DFT results

- the reaction IrCl(CO)3* → IrCl(CO)2* + CO* on Ir(111) precovered with 7.8 Si per nm², 1.03 nm² cell: harmonic transition-state theory on optB88-vdW//rev-vdW-DF2 (remark: the same calculation in rev-vdW-DF2 missed its lab check on clean surfaces' barriers; a bond is so stretched that an adsorbate may be little more than its pieces; it may split as it lands; the barrier may be far too high, as the path may not begin at the reactant's lowest pose; only an estimate, as no saddle converged; may be too fast, as any rise to the separated fragments isn't counted) log10 of the forward rate constant in s⁻¹ at 200 °C 6.2, log10 of the forward rate constant in s⁻¹ at 300 °C 7.4, log10 of the forward rate constant in s⁻¹ at 400 °C 8.3
- surface reaction RhCl3(ads) + Si(ads) → RhCl2(ads) + SiCl(ads) on Rh(111) bearing 9.9 preadsorbed Si per nm², periodic surface cell of 1.01 square nanometres: harmonic transition-state theory on optB88-vdW//rev-vdW-DF2 (remark: the same calculation in rev-vdW-DF2 missed its lab check on clean surfaces' barriers; a bond is so stretched that an adsorbate may be little more than its pieces; it may split as it lands; may be too fast, as any rise to the separated fragments isn't counted) log10 k_fwd (s⁻¹ per site, unit coverages) at 200 °C 6.1, log10 k_fwd (s⁻¹ per site, unit coverages) at 300 °C 7.1, log10 k_fwd (s⁻¹ per site, unit coverages) at 400 °C 7.9
- CH3OH* → CH2OH* + H* on Mo(321) precovered with 9.0 CO/nm², periodic surface cell of 1.11 square nanometres: harmonic transition-state theory on optB88-vdW//rev-vdW-DF2 (remark: the same calculation in rev-vdW-DF2 missed its lab check on clean surfaces' barriers; the layer has a lower arrangement that the search missed; the search may have missed a lower arrangement of the layer) log10 of the forward rate constant in s⁻¹ at 200 °C -2.1, log10 of the forward rate constant in s⁻¹ at 300 °C 0.4, log10 of the forward rate constant in s⁻¹ at 400 °C 2.1
- RuCl2(CO)3(a) → RuCl2(CO)2(a) + CO(a) on silicon-precovered ruthenium (0001) at 11.8 Si nm⁻², periodic surface cell of 1.02 square nanometres: harmonic transition-state theory on r2SCAN+rVV10//rev-vdW-DF2 (remark: the same calculation in rev-vdW-DF2 missed its lab check on clean surfaces' barriers; the surface itself rearranges; an adsorbed state may be short-lived; it may split as it lands; the layer has a lower arrangement that the search missed; the barrier may be too high, as the path starts above the reactants' lowest state; the layer rearranges into a lower form than its reference; may be too fast, as any rise to the separated fragments isn't counted) log10 of the forward rate constant in s⁻¹ at 200 °C 1.0, log10 of the forward rate constant in s⁻¹ at 300 °C 3.1, log10 of the forward rate constant in s⁻¹ at 400 °C 4.6